Computed values

Task: estimate the SevenNet-0 (machine-learned potential) result for TaV3Ir2Co4 (Pmc21).
Answer: θ$_D$ from the mean sound velocity 240.0 K

Task: estimate the DFT-PBEsol result for LuBiO4 (P21/c).
Answer: θ$_D$ from the mean sound velocity 313.3 K

Q: What does rVV10 give for Ir$_2$PtPd (P4/mmm)?
A: The θ$_D$ from the mean sound velocity is 332.1 K.

Q: What does MACE-MPA-0 (machine-learned potential) give for In4AlAs3Sb2 (Imm2)?
A: The θ$_D$ from the mean sound velocity is 210.3 K.

Task: estimate the DFT-PBEsol result for MgBe$_3$SeTe$_3$ (R3m).
Answer: θ$_D$ from the mean sound velocity 291.6 K

Q: What does DFT-r2SCAN give for Y$_4$Pt$_4$Ga (C2/m)?
A: The θ$_D$ from the mean sound velocity is 201.7 K.

Task: estimate the HSEsol result for Cs$_2$MnF$_4$ (I4/mmm).
Answer: θ$_D$ from the mean sound velocity 224.6 K

Q: What does DFT-r2SCAN give for Ca$_2$InSbO$_6$ (R3)?
A: The θ$_D$ from the mean sound velocity is 509.1 K.

Q: What does DFT-r2SCAN give for InAl$_3$PAs$_3$ (P3m1)?
A: The θ$_D$ from the mean sound velocity is 369.3 K.

Q: What does DFT-r2SCAN give for full-Heusler MnRu$_2$Sb?
A: The θ$_D$ from the mean sound velocity is 430.8 K.

Q: What does DFT-r2SCAN give for MgZn$_4$S$_3$Se$_2$ (R3m)?
A: The θ$_D$ from the mean sound velocity is 318.5 K.

Q: What does DFT-PBEsol give for MnCo2In (Fm-3m)?
A: The θ$_D$ from the mean sound velocity is 393.6 K.